DFT results

SevenNet-0 (machine-learned potential) gives O$_2$Sb (I4$_1$/amd, tetragonal) a relative total energy (C2/c phase taken as zero) of 185.5 meV atom⁻¹.
DFT (PBEsol) gives epsilon-O$_5$PV (Cc, monoclinic) a relative total energy (C2/c phase taken as zero) of -53.76 meV atom⁻¹.